An O atom (bonded to 2 In and 1 Ga at 1.81 to 2.07 Å) in amorphous InGaZnO4 of low density (5.24 g/cm³) (defect-free, quenched sample 4) was studied in r²SCAN with semicore states (remark: such values missed their lab check; a learned potential made the glass), where its ¹⁷O QCC (C_Q) equals 5.19 MHz.